* WMoS3Se in P3m1, No. 156: DFT-r2SCAN computed band gap 0.9 eV